Computed values

clean Si(001)-2×1, band of the Si-H stretch of SiH2 bonded to Cl and Si (2 modes per cell) at the reacting site after the step SiH3Cl(g) → SiH2Cl* + H* (at the two atoms of one dimer (bare Si and bare Si)), 2.4 nm² cell by DFT (PBEsol) (remark: not checked against measurements; the product may have lower forms) -> integrated IR absorption intensity per cell, polarised along the surface normal 21 km/mol
low-cristobalite SiO₂(101) (single-silanol coverage: 4.9 nm⁻²), band of the antisymmetric deformation of CH3 bonded to N (mixed with the antisymmetric deformation of CH3 bonded to C; scissor of CH2 bonded to C and N; 7 modes per cell) at the reacting site after the step O-H* + Hf(NEtMe)4 → O-Hf(NEtMe)3* + HNEtMe, slab model with a cell area of 1.6 nm² by rev-vdW-DF2 (remark: not checked against measurements; the product may have lower forms) -> integrated IR absorption intensity per cell, polarised along the surface normal 8.0 km/mol